non-crystalline InGaZnO4 formed by cooling at 3 kelvin per picosecond, O atom (bonded to 1 In and 4 Zn; 3.52 Å from the defect) at an O vacancy (charge 0; the missing O was bonded to 2 In and 1 Zn; nearest metals Zn at 1.6 Å, In at 1.9 Å, In at 1.9 Å, Ga at 3.3 Å and Zn at 3.6 Å) | r²SCAN (remark: not checked against measurements; a learned potential made the glass; with the core hole its sign may differ) | O 1s binding energy shift in the initial-state approximation, relative to the O mean in the pristine film: 0.18 eV | O 1s binding energy shift in the initial-state approximation, relative to the same atom without the defect: -0.04 eV